With r²SCAN+rVV10, we obtain for the etch step (*O)3Si(CH3) + HF(g) → (*O)2SiF(CH3) + *OH (HF breaking the Si-O back bond) on (101)-oriented α-cristobalite SiO<sub>2</sub> with 4.9 single surface silanol groups per square nanometer (1.63 nm² surface cell) a Si-F distance at the transition state (a bond that the reaction forms) of 1.90 Å, a O-H distance at the transition state (a bond that the reaction forms) of 1.06 Å, a fluorine–hydrogen separation in the transition state for the bond that breaks of 1.35 Å, a silicon–oxygen separation in the transition state for the bond that breaks of 1.81 Å and a ν<sub>imag</sub>(TS) (lower bound) of 335 cm^-1.